Calculated properties

| formula | space group | case | method | remark | result |
|---|---|---|---|---|---|
| CH₂ on the (0001) surface of ruthenium precovered with 2.9 CH₂CHCH₂ species per nm² | - | 1.02 nm² cell | optB88-vdW//rev-vdW-DF2 | the same calculation in rev-vdW-DF2 missed its lab check on clean surfaces | E_f (vs. CH₄(g), H₂(g)) 0.62 eV; change in adsorption energy relative to the clean surface (positive = weaker binding) 0.12 eV |
| elementary step AlH₃Cl* → AlH₃* + Cl* on the Al/Cu-terminated θ-CuAl₂(101) surface | - | - | harmonic transition-state theory on rev-vdW-DF2 | this method missed its lab check on barriers | log10(k_f/s⁻¹) at 200 °C 11.1; log10(k_f/s⁻¹) at 300 °C 11.3; log10(k_f/s⁻¹) at 400 °C 11.5; log10 of the site-normalized backward rate constant in s⁻¹ at unit coverages, 300 °C 9.6 |
| W | Im-3m | free-standing 1.12 nm thick (110) film, 5 atomic layers, with 7 F atoms/nm² adsorbed in an ordered layer on the top face, 300 K, current along [001] | PBEsol + non-self-consistent spin-orbit coupling on rescaled r2SCAN geometries | not checked against measurements | ballistic conductance normalised to width 12.8 G₀/nm; conductance per unit cross-section in the ballistic limit 0.890 ×10¹⁵ S/m²; (G_bal/A)/(G_bal/A)_bulk 0.999; conductivity relative to bulk at the same constant relaxation time 0.772; ballistic conductance relative to the clean film along the same crystal direction 0.793 |
| transition state for diffusion of H into the Ni-terminated δ-Ni2Si(100) surface | - | axes b < a < c, the most weakly bound atom of an adsorbed layer of 9.6 H atoms/nm² (5 per cell), with the others left on the surface, between its most stable site up to 2.15 Å deep and that 2.15 to 4.3 Å deep | rev-vdW-DF2 | - | H vib. freq. (fixed host, lower of 2 modes ⊥ to path) 1136 cm-1; frequency ν of the stiffer of the two H vibrations perpendicular to the diffusion path, host held fixed 1852 cm-1 |